Computed values

ωB97X-D3(BJ) gives gaseous N2O⁻ (doublet, anion of: nitrous oxide) (remark: the ion is at best metastable) a least positive Hirshfeld charge on one N atom of -0.40 e, a most positive Hirshfeld charge on one N atom of -0.12 e, a Hirshfeld charge on the O atom of -0.48 e, a lowest Hirshfeld spin population on one N atom of 0.31, a highest Hirshfeld spin population on one N atom of 0.52 and a Hirshfeld spin population on the O atom of 0.17.